[r2SCAN] tetragonal GePt3 (space group I4/mcm): ρ_calc = 17.88 g/cm3, mean nearest-neighbor separation = 2.563 angstrom, lattice parameter a = 5.532 angstrom, length of lattice vector c = 7.986 angstrom, d_avg (Pt site to first-shell neighbours) = 2.832 angstrom
[r2SCAN] Au2HgGeTe4 (space group I-42m), -1% uniaxial strain along [100]: density of states within about 0.2 eV of the Fermi energy = 0.107 states/eV per atom, E_strain = 0.259 meV atom⁻¹, σ_uniaxial (tensile > 0) = -0.259 GPa
[r2SCAN] rhombohedral AlAs2B (space group R3m), -1% uniaxial deformation along [1-100]: E_strain = 0.919 meV atom⁻¹, σ_uniaxial (tensile > 0) = -1.593 GPa
[PBEsol] orthorhombic HfOTi2 (space group Cmmm): isotropic Poisson ratio (VRH) = 0.243, vL (polycrystal) = 5.892 km/s, shear sound speed (polycrystalline) = 3.433 km/s, θD from elastic constants = 468.6 K
[r²SCAN+rVV10] tetragonal NiRu2Y3 (space group P4/mmm): formation energy = -0.35 eV/atom
[LDA] orthorhombic Cd2MgSe4Zn (space group Pmm2) (remark: doubtful: it includes the strain energy of another functional's geometry): formation energy = -0.72 eV/atom
[HSE06] tetragonal NbNi6Sn (space group P4/mmm): density of states within about 0.2 eV of the Fermi energy = 0.435 states/eV per atom, Hill shear modulus = 88.26 GPa, modulus of elasticity (Hill average) = 230.9 GPa, stiffness matrix element C11 = 299.6 GPa, stiffness matrix element C12 = 150.9 GPa, stiffness matrix element C13 = 155.6 GPa
[HISS] orthorhombic MoN4Nb2Ti (space group Pmm2): calculated bandgap = 0.00 eV
[PBEsol] orthorhombic AgMoRh (space group Imm2): density of states within about 0.2 eV of the Fermi energy = 0.686 states/eV per atom, average Fermi velocity = 3.970 10⁵ m/s, Hill shear modulus = 101.3 GPa, modulus of elasticity (Hill average) = 264.9 GPa, orientationally averaged unscreened plasma frequency = 4.795 eV, ρ × λ (directional average) = 10.25 10⁻¹⁶ Ω m²
[HSE06] tetragonal BaNi2P2 (space group I4/mmm), +1.2% (001) biaxial strain (remark: without LO-TO splitting): highest-frequency Γ mode without LO–TO splitting = 333 1/cm
[r²SCAN+rVV10] tetragonal FeNb5 (space group P4/mmm), +1.6% equibiaxial strain in (001), other strain components zero: density of states within about 0.2 eV of the Fermi energy = 1.061 states/eV per atom, electron spin polarization in an energy window around EF = 7.74 %, maximum atom-resolved spin moment = 2.238 Bohr magnetons, E_strain = 9.898 meV atom⁻¹, direction-averaged in-plane stress σip (positive for tension) = 5.696 GPa
[GFN1-xTB (tight binding)] monoclinic S3Zr (space group P2_1/m), +2.25% uniaxial deformation along [100] (remark: doubtful: it relaxed to a cell whose proportions differ from the given one's by over 8%): E_strain = 2.577 meV atom⁻¹, σ_uniaxial (tensile > 0) = 1.812 GPa
[LDA] Sc3YO6 (space group R-3) (remark: doubtful: it includes the strain energy of another functional's geometry): formation energy = -3.84 eV/atom
[WC] orthorhombic Ag3NbO4 (space group Imm2), lattice parameters set to In3NbO4 values (remark: doubtful: the gap is so narrow that the bands may be crossed or inverted): calculated smallest valence-to-conduction band gap at the same k-point = 0.341 eV
[r2SCAN] Mg3Hf2TiIr3Ga3 (space group Imm2): V/N = 15.8 Å³ per atom
[WC] Ba5Au2O8 (space group I4/mmm): V/N = 17.3 Å³ per atom